Computed values

With RPBE on r²SCAN geometries, we obtain for Mn on the Si site in NbSi$_{2}$ (P6$_{2}$22) (remark: not checked against measurements) a dissolution energy of Mn with elemental bulk Mn and Si as reference states of 1.26 eV.
Calculations on the V_C–O complex in Mo$_{2}$C (Pbcn) (O coordinated by 6 Mo, vacancy formation energy included, O from H$_{2}$O releasing H$_{2}$, removed C referenced to elemental C) with PBEsol on rescaled r²SCAN geometries (remark: not checked against measurements) yield an energy of solution ΔE$_{sol}$ (ZPE not included) of 1.88 eV and a solution energy E$_{sol}$ with r²SCAN ZPE of 1.66 eV.
With r2SCAN meta-GGA, we obtain for Rh on the Au site in AuAl$_{2}$ (Fm$\bar{3}$m) (Δμ$_{i}$ ≤ 0 and vacancy E$_{f}$ ≥ 0 as the only bounds on the rich limits, no limits from other compounds) (remark: not checked against measurements) a dissolution energy of Rh from bulk Rh (Au-rich) of -0.85 eV and a dissolution energy of Rh from bulk Rh (Al-rich) of -2.30 eV.
Calculations on interstitial Nb in WN (Pm-3m) with optB86b-vdW on r²SCAN geometries (remark: not checked against measurements) yield an E$_{sol}$(Nb) vs. bulk Nb of -0.96 eV.